crystal, symmetry, system, functional, shear modulus [GPa], Young's modulus [GPa]
Cs2NaBiCl6, Fm-3m, -, PBE, 8.8, 23
CaBeO2, P3_121, -, r2SCAN, 86.2, 216
GdCo3Be2, P6/mmm, -, r2SCAN, 81, 200
RaThO3, Pnma, -, r2SCAN, 50, 130
MgPd4Be3, P4/mmm, -, r2SCAN, 77, 199
B3O3S, P-1, -, r2SCAN+rVV10, 23, 58
ScNbSe2, P6_3/mmc, nonmagnetic calculation, r2SCAN, 68, 170
HfRuSi, P-62m, -, PBE, 107.2, 273